Formula, Space group, Method, Bulk modulus [GPa]
ordered Sn0.5Ge0.25Si0.25, "Pmm2, orthorhombic", PBE, 50